Computed values

Crystal & Symmetry & System & Method & Remark & Result \\
\hline
MgZnSe2 & P-4m2, #115 & Mo interstitial defect, atomically ordered alloy & r2SCAN+rVV10 with HSE06 band edges & a lower state may be missing & ZPL position for hole capture by a center of charge +1 1.54 eV; relaxation energy E_rel (hole capture, initial charge +1) 0.31 eV; mean phonon energy ħω for hole capture at q = +1 27 meV; lower bound on the Huang–Rhys factor S for hole capture in charge state +1 11.9; classical energy barrier for hole capture by multiphonon emission at charge +1 1.20 eV; full width at half maximum of the emission band at room temperature for hole capture at charge +1 0.31 eV \\
zirconium silicate & I4_1/amd, #141 & W substituting for Si & DD-RSH-CAM & - & ZPL position for hole capture by a center of charge +1 4.29 eV; relaxation energy E_rel (hole capture, initial charge +1) 1.41 eV; mean phonon energy ħω for hole capture at q = +1 83 meV; lower bound on the Huang–Rhys factor S for hole capture in charge state +1 17.0; classical energy barrier for hole capture by multiphonon emission at charge +1 1.47 eV; PL peak position for radiative hole capture by the +1 charge state 2.88 eV \\
Al8SbAs7 & F-43m, #216 & C interstitial defect, atomically ordered alloy & r2SCAN with HSE06 band edges & a lower state may be missing & zero-phonon line for electron capture in charge state +1 1.30 eV; Franck–Condon shift for electron capture at charge +1 0.38 eV; ⟨ħω⟩ (e⁻ capture, initial q = +1) 26 meV; lower bound on the HR factor for electron capture at charge +1 14.9; classical barrier height Eb for radiationless electron capture at defect charge +1 0.55 eV; photoluminescence linewidth at room temperature for recombination of a conduction-band electron with the defect in charge state +1 0.34 eV \\
Zn4SeS3 & P-43m, #215 & Zr substituting for Zn, atomically ordered alloy & DD-RSH-CAM & - & ZPL position for hole capture by a center of charge +1 1.93 eV; relaxation energy E_rel (hole capture, initial charge +1) 0.41 eV; mean phonon energy ħω for hole capture at q = +1 35 meV; lower bound on the Huang–Rhys factor S for hole capture in charge state +1 11.6; classical energy barrier for hole capture by multiphonon emission at charge +1 1.42 eV; PL peak position for radiative hole capture by the +1 charge state 1.53 eV \\
zinc-blende gallium phosphide & F-43m, #216 & Bi substituting for Ga & DD-RSH-CAM & - & zero-phonon line for electron capture in charge state +1 1.21 eV; Franck–Condon shift for electron capture at charge +1 0.26 eV; ⟨ħω⟩ (e⁻ capture, initial q = +1) 34 meV; classical barrier height Eb for radiationless electron capture at defect charge +1 0.85 eV; PL band maximum ħω_max for radiative capture of a CBM electron in charge state +1 0.95 eV; photoluminescence linewidth at room temperature for recombination of a conduction-band electron with the defect in charge state +1 0.29 eV \\
MgZnO2 & Pmc21 & W on Mg's site, an ordered alloy & HSE & - & zero-phonon line for electron capture in charge state +3 1.96 eV; Franck–Condon shift for electron capture at charge +3 1.18 eV; ⟨ħω⟩ (e⁻ capture, initial q = +3) 78 meV; lower bound on the HR factor for electron capture at charge +3 15.0; classical barrier height Eb for radiationless electron capture at defect charge +3 0.13 eV; PL band maximum ħω_max for radiative capture of a CBM electron in charge state +3 0.78 eV \\
Zn2SnO4 & P4122 & Ir on Zn's site, on the 4a site with 6 O neighbours at a mean 2.13 Å & DD-RSH-CAM & - & zero-phonon line for electron capture in charge state +2 2.41 eV; Franck–Condon shift for electron capture at charge +2 0.86 eV; ⟨ħω⟩ (e⁻ capture, initial q = +2) 72 meV; lower bound on the HR factor for electron capture at charge +2 11.9; classical barrier height Eb for radiationless electron capture at defect charge +2 0.70 eV; PL band maximum ħω_max for radiative capture of a CBM electron in charge state +2 1.55 eV \\
HZO & P-1, #2 & Re substituting for Hf, atomically ordered alloy & r2SCAN with HSE06 band edges & - & ZPL position for hole capture by a center of charge 0 2.98 eV; relaxation energy E_rel (hole capture, initial charge 0) 1.25 eV; mean phonon energy ħω for hole capture at q = 0 51 meV; lower bound on the Huang–Rhys factor S for hole capture in charge state 0 24.4; classical energy barrier for hole capture by multiphonon emission at charge 0 0.60 eV; full width at half maximum of the emission band at room temperature for hole capture at charge 0 0.68 eV \\